First-principles data

Q: What does HISS+SOC give for SrAg₂S₂ [P-3m1, no. 164]?
A: The computed VBM–CBM gap is 2.31 eV.

Q: What does DFT-HSE06 give for SrCaIn2Al2Te8 [P422]?
A: The computed VBM–CBM gap is 1.35 eV.

Task: estimate the HSEsol result for Zr4VIrGa2 [I4/mmm].
Answer: computed VBM–CBM gap 0.00 eV

Q: What does DFT-r2SCAN give for CsCrVCl₆(11-20) [P312, no. 149] (thickness t = 6.2 Å)?
A: The computed VBM–CBM gap is 0.50 eV.